First-principles data

Compound & Space group & Functional & Remark & Calculated least direct gap [eV] \\
\hline
GdSmO2Se & P3m1 & HSE06 & 4f levels left out & 3.45 \\